Simulation summary

Indium at the hafnium position (In(Hf)) in Co₂HfSi₂ (I4/mmm, tetragonal) (1 in 5) was studied in vdW-DF-cx, where its density of states within about 0.4 eV of the Fermi level equals 0.570 states/eV per atom. Within r²SCAN+rVV10, a neutral S-on-C antisite in MgSc4C2S (P-6m2) (32-atom cell) is found to have a density of states within about 0.4 eV of the Fermi level of 0.485 states/eV per atom. Within r²SCAN+SOC, a neutral copper-on-silver antisite (Cu(Ag)) in AuAgCu₂ (Pmmm, orthorhombic) (32-atom cell) is found to have a density of states within about 0.4 eV of the Fermi level of 0.270 states/eV per atom. Magnesium at the silver position (Mg(Ag)) in PtAg₃ (Pm3̄m, cubic) (1 in 24) was studied in OFR2, where its density of states within about 0.4 eV of the Fermi level equals 0.289 states/eV per atom. Within GAM, BaGaSnSb₃ (P2₁/m, monoclinic) is found to have a density of states within about 0.4 eV of the Fermi level of 0.286 states/eV per atom. Within r2SCAN meta-GGA, a neutral scandium-on-bismuth antisite (Sc(Bi)) in Sc₃P₂Bi (P6₃/mmc, hexagonal) (36-atom cell) is found to have a density of states within about 0.4 eV of the Fermi level of 0.437 states/eV per atom. Within DFT (PBEsol), a neutral barium-site vacancy (V(Ba)) (20-fold site) in Ba₃Pt₇Sn₂ (C2/m, monoclinic) (36-atom cell) is found to have a density of states within about 0.4 eV of the Fermi level of 0.423 states/eV per atom. Within HSE06 hybrid DFT, Sr₂NiTaO₆ (I4/m, tetragonal) is found to have a density of states within about 0.4 eV of the Fermi level of 0.023 states/eV per atom, a spin polarisation near the Fermi level of 99.82 % and a largest spin moment on one atom of 0.941 μB. Within r2SCAN meta-GGA, tantalum at the niobium position (Ta(Nb)) (5-fold site) in tetragonal Nb₄N₃ (1 in 20) is found to have a density of states within about 0.4 eV of the Fermi level of 0.374 states/eV per atom. In5Al (Cmmm) was studied in r²SCAN+SOC (remark: doubtful), where its density of states within about 0.4 eV of the Fermi level equals 0.451 states/eV per atom. Within DFT-LDA, Nb₄Cr₃ (P6/mmm, hexagonal) is found to have a density of states within about 0.4 eV of the Fermi level of 1.053 states/eV per atom. A neutral niobium-on-tin antisite (Nb(Sn)) in TaNbSn₄ (I4/mcm, tetragonal) (24-atom cell) was studied in HSE06 hybrid DFT, where its density of states within about 0.4 eV of the Fermi level equals 0.443 states/eV per atom. Within DFT (PBEsol), indium at the zinc position (In(Zn)) (8-fold site) in Au₅AgZn₄ (P4/mmm, tetragonal) (1 in 16) is found to have a density of states within about 0.4 eV of the Fermi level of 0.253 states/eV per atom. Co₈Pt (I4/mmm, tetragonal) was studied in DFT-LDA, where its density of states within about 0.4 eV of the Fermi level equals 1.215 states/eV per atom, its spin polarisation near the Fermi level equals -53.89 % and its largest spin moment on one atom equals 1.671 μB. A neutral N vacancy (site 1 of 4) in Zr8CN7 (P4/mmm) (32-atom cell) was studied in r2SCAN meta-GGA, where its density of states within about 0.4 eV of the Fermi level equals 0.331 states/eV per atom. Bismuth at the antimony position (Bi(Sb)) in YGa₂Sb (P4/mmm, tetragonal) (1 in 8) was studied in r²SCAN+SOC, where its density of states within about 0.4 eV of the Fermi level equals 0.342 states/eV per atom. VNi2Ga (I4/mmm) was studied in HISS (remark: doubtful: it relaxed to a cell whose proportions differ from the given one's by over 8%), where its density of states within about 0.4 eV of the Fermi level equals 0.453 states/eV per atom. Within HISS, a neutral indium-site vacancy (V(In)) (site 1 of 3) in Ba₂Zn₃In₄Sn (P4̄m2, tetragonal) (30-atom cell) is found to have a density of states within about 0.4 eV of the Fermi level of 0.315 states/eV per atom. Within HISS, platinum at the iron position (Pt(Fe)) in L12 Fe₃Ga (16.7% Pt) is found to have a density of states within about 0.4 eV of the Fermi level of 0.312 states/eV per atom, a spin polarisation near the Fermi level of -28.26 %, a net spin moment of the cell of 14.63 μB and a largest spin moment on one atom of 3.205 μB. Ba₂Ir₂BSn₂ (C2/m, monoclinic) was studied in r2SCAN meta-GGA, where its density of states within about 0.4 eV of the Fermi level equals 0.381 states/eV per atom. Sr₄MgZn₃ (Pmm2, orthorhombic) was studied in r²SCAN+rVV10, where its density of states within about 0.4 eV of the Fermi level equals 0.848 states/eV per atom. Within HSE06 hybrid DFT, a neutral magnesium-on-phosphorus antisite (Mg(P)) in SrMgPd₅P₂ (P4/mmm, tetragonal) (36-atom cell) is found to have a density of states within about 0.4 eV of the Fermi level of 0.241 states/eV per atom. A neutral lanthanum self-interstitial (Laᵢ) in La₂Ru₃CoGa₄ (P4̄m2, tetragonal) (30-atom cell) was studied in HSEsol, where its density of states within about 0.4 eV of the Fermi level equals 0.387 states/eV per atom, its spin polarisation near the Fermi level equals -1.37 %, its net spin moment of the cell equals 4.86 μB and its largest spin moment on one atom equals 1.917 μB. A neutral vanadium-on-antimony antisite in Hf₆VSb₂ (P31m, trigonal) (27-atom cell) was studied in optB88-vdW, where its density of states within about 0.4 eV of the Fermi level equals 0.892 states/eV per atom. Within rev-vdW-DF2, niobium at the zirconium position (Nb(Zr)) in HfZr₂TiSi₈ (Amm2, orthorhombic) (1 in 8) is found to have a density of states within about 0.4 eV of the Fermi level of 0.307 states/eV per atom. In substituting for Ge in CaRh2GeP (I4mm) (11.1% In) was studied in HSE06 hybrid DFT, where its density of states within about 0.4 eV of the Fermi level equals 0.305 states/eV per atom. AuSnBi (R3, rhombohedral) was studied in vdW-DF2, where its density of states within about 0.4 eV of the Fermi level equals 0.494 states/eV per atom. Within r2SCAN meta-GGA, hafnium at the copper position (Hf(Cu)) in Pt₇Cu (Fm3̄m, cubic) (1 in 4) (remark: doubtful) is found to have a density of states within about 0.4 eV of the Fermi level of 1.030 states/eV per atom. Germanium at the titanium position (Ge(Ti)) in C15 TiCo₂ (25% Ge) was studied in DFT (PBEsol), where its density of states within about 0.4 eV of the Fermi level equals 1.384 states/eV per atom. Within r2SCAN meta-GGA, zinc at the gold position (Zn(Au)) in CaYAuAg (F4̄3m, cubic) (1 in 8) is found to have a density of states within about 0.4 eV of the Fermi level of 0.642 states/eV per atom. A neutral gallium self-interstitial (Gaᵢ) in SrPd₂ZnGa (I4̄m2, tetragonal) (25-atom cell) was studied in DFT (PBEsol), where its density of states within about 0.4 eV of the Fermi level equals 0.445 states/eV per atom. Within rev-vdW-DF2, WSi₃O₈ (C222, orthorhombic) is found to have a density of states within about 0.4 eV of the Fermi level of 0.474 states/eV per atom.